Crystal; Space group; Theory; Formation energy from the elements [eV/atom]
ScCuCs₂Br₆; Fm-3m; DFT-r2SCAN; -1.69
ReTlO₄; I4₁/amd; DFT-r2SCAN; -1.63